[r2SCAN+rVV10] Cs3B3Se10 [P-1, no. 2]: formation energy = -0.67 eV atom⁻¹
[r2SCAN+rVV10] ScHgTlCl6 [P-31c, no. 163]: formation energy = -1.64 eV atom⁻¹
[DFT-r2SCAN] MnLaS3 [Pnma, no. 62]: formation energy = -1.70 eV atom⁻¹
[DFT-r2SCAN] Zn2Au4ZrSc2 [Amm2, no. 38]: formation energy = -0.65 eV atom⁻¹